[RPBE] Ba₂Nb₅O₉ (barium niobium oxide) (P4/mmm), (001) surface (remark: on the BaO side of (001), N next to Ba, H to O): energy of NH3's fragments side by side in RPBE = 0.09 eV
[r2SCAN+U] NaAlW2O8 (C2/c): energy of formation = -2.46 eV per atom